* ferroelectric orthorhombic HfO2, Mg incorporated on the Hf sublattice complexed with a vacancy on the O sublattice, charge -1, spin 1/2, on the O site with 3 Hf at a mean 2.10 Å, about C1 symmetry, nucleus: O with 2 Hf at 2.00 to 2.08 Å and 1 Mg at 2.12 Å, 3.18 Å from the atom with the most spin: PBEsol on HSE06 geometries (remark: the electron may be partly the host's own; the sign means little, as η is near 1) quadrupole coupling eQVzz/h of ¹⁷O 0.84 MHz